Computed values

Task: estimate the HSE06-D3(BJ)//r2SCAN+rVV10 result for the reaction Si-H* + FeCp2 → Si-Fe(C5H5)* + CpH (ligand exchange on a hydrogen-ended surface) on Si(100)-(2×1), with one H on each dimer atom (1.18 nm² cell) (remark: not checked against measurements).
Answer: adsorption energy before reaction (negative if bound) -0.61 eV and reaction energy (from the separated reactants to the adsorbed products, before desorption) 1.38 eV

Q: What does r2SCAN+rVV10 give for the band of the antisymmetric C-H stretch of CH3 bonded to N (the 2nd highest in wavenumber of 3 such; 4 modes per cell) at the reacting site after the step N-H* + Hf(NMe2)4 → N-Hf(NMe2)3* + HNMe2 on β-Si₃N₄(101̄0) covered with NH₂ (4.5 nm⁻²) and NH (4.5 nm⁻²) (cell covering 1.3 square nanometres) (remark: the product may have lower forms)?
A: The mean length of the stretching bonds is 1.103 Å and the Cartesian force constant between the bond's two atoms (along the bond) is 26.7 eV/Å².

Q: What does DD-r2SCAN give for Al on Si's site next to interstitial F in α-quartz SiO2 (P3221) (net spin 1 μB at charge +1 and 0 μB at charge 0) (remark: the same atoms are lower as another defect; the carrier changes its orbital on the way; such barriers missed their lab check, and real ones can be far lower)?
A: The Marcus capture barrier (hole capture at charge 0) is 0.00 eV.

Q: What does DD-PBE0 on HSE06 geometries give for Fe_Ga in beta-Ga₂O₃ (C2/m, #12) (charge -1, spin 2, on the Ga site with 6 O at a mean 2.00 Å, about Cs symmetry, nucleus: O with 3 Ga at 1.84 to 2.04 Å and 1 Fe at 2.10 Å, 2.1 Å from the atom with the most spin, mean of 3 alike)?
A: The isotropic ¹⁷O hyperfine coupling a is -9.25 MHz, the axial ¹⁷O hyperfine coupling b (A∥ = a + 2b) is -1.77 MHz and the net spin on the atom (in its Voronoi cell) is 0.037 electrons.

Q: What does r2SCAN give for an In atom (bonded to 7 O; 2.88 Å from the defect) at interstitial H (charge +1; as a hydroxyl; nearest metals Zn at 2.5 Å, In at 2.5 Å, Ga at 2.7 Å, In at 2.7 Å and In at 2.9 Å) in amorphous In-Ga-Zn-O (In:Ga:Zn = 2:1:1) (remark: not checked against measurements; a learned potential made the glass; includes a lasting rearrangement of the glass; without the cell's charged background, about 0.2 eV higher per unit of positive charge; with the core hole its sign may differ)?
A: The initial-state In 1s binding-energy shift (relative to its element's mean in the defect-free film) is -0.10 eV and the initial-state In 1s binding-energy shift (relative to the same atom without the defect) is 0.26 eV.

Q: What does transition-state theory on PBEsol give for a single Co adatom on Rh(110) (remark: the same calculation in r2SCAN+rVV10 missed its lab check on barriers; the prefactor is assumed, and may be tenfold off)?
A: The rate per path of exchange with a surface atom (25 °C) is 0.013 s⁻¹, the rate per path of exchange with a surface atom (100 °C) is 9.3 s⁻¹, the rate per path of exchange with a surface atom (250 °C) is 17000 s⁻¹ and the rate per path of exchange with a surface atom (400 °C) is 1.1e+06 s⁻¹.

Task: estimate the HSE06 result for a vacant Si site near the interface between a SiO₂ overlayer and Si₀.₇₅Ge₀.₂₅(110) constrained to the in-plane lattice of Si (0.8 Å into Si₀.₇₅Ge₀.₂₅ from interface 2, local environment 1 O + 3 Si) (remark: one site in one model).
Answer: net spin moment (charge state 0) 0.00 μB and shortest distance across the vacancy, O-Si (charge state 0) 1.63 Å

Q: What does r2SCAN on HSE06 geometries give for La_Hf-W_Hf in ordered Hf₀.₅Zr₀.₅O₂ (Pc, #7) (polar orthorhombic phase, Hf and Zr in alternate (001) planes, charge -2, spin 3/2, about C1 symmetry, nucleus: Zr with 7 O at 2.05 to 2.31 Å, 3.46 Å from the atom with the most spin) (remark: hardly checked against measurements for such a metal; the isotropic part lacks core polarization; in a test radical the isotropic part was over 25% off the all-electron value)?
A: The axial ⁹¹Zr hyperfine coupling b (A∥ = a + 2b) is -0.40 MHz.

Task: estimate the PBEsol on r2SCAN geometries result for dissolved Bi in MoSi2 (I4/mmm) (rich limits set by the pure elements or spontaneous vacancies, ignoring other compounds) (remark: the same calculation in r2SCAN missed its lab check; may not be converged with the cell's size; this route is in doubt).
Answer: equilibrium activation energy of diffusion by Si vacancies, from its most stable site (Mo-rich) 1.65 eV and equilibrium activation energy of diffusion by Si vacancies, from its most stable site (Si-rich) 2.55 eV

Q: What does RPBE give for a Ge dangling bond (backed by two Ge and one O) near the interface of Al2O3 on Ge(001) (0.3 Å into the Ge from interface 2, the lower (001) face of Ge against Al2O3, total charge 0, reaction: Ge-H + H2O → Ge-OH + H2) (remark: one path at one site in one model; not checked against measurements)?
A: The energy of the initial state relative to the neutral passivated site alone and H2O in the gas is 0.99 eV, the energy of the transition state relative to the neutral passivated site alone and H2O in the gas is 2.62 eV and the energy of the final state relative to the neutral passivated site alone and H2O in the gas is 1.97 eV.

Q: What does rev-vdW-DF2 give for Ti on Mo's site in free-standing monolayer MoSSe (Janus 2H) (remark: such values missed their lab check)?
A: The transition level above valence band (+1/0) is -0.20 eV, the transition level below conduction band (+1/0) is 1.82 eV, the transition level relative to the vacuum level (+1/0) is -6.06 eV, the transition level above valence band (0/-1) is 0.64 eV, the transition level below conduction band (0/-1) is 0.97 eV and the transition level relative to the vacuum level (0/-1) is -5.22 eV.

Q: What does r2SCAN on HSE06 geometries give for La on Al's site next to interstitial Cu in α-Al2O3 (R-3c) (charge +3, spin 1, about C1 symmetry, nucleus: O with 1 Cu at 1.92 Å and 4 Al at 1.93 to 2.14 Å, 1.92 Å from the atom with the most spin)?
A: The net spin on the atom (in its Voronoi cell) is 0.154 electrons.